Simulation summary

Mn5Co in P-62m | HSE06 | density of electronic states g(E) within roughly 0.2 eV on either side of the Fermi level: 0.604 states/eV per atom
Hf2SnGeO8 in Cmmm, in the unit cell of Hf2TiGeO8 | MACE-MPA-0 (machine-learned potential) | Hill shear modulus: 99.11 GPa | E_VRH: 259.3 GPa | Poisson's ratio νH in the Hill approximation: 0.308 | isotropic aggregate VP: 6.616 km/s | polycrystalline shear wave velocity: 3.483 km/s | Debye temperature ΘD from the average sound velocity: 514.4 K